Computed values

According to rVV10, La₂SeO₅ (Aem2) has an average volume per atom of 17.0 Å³ per atom.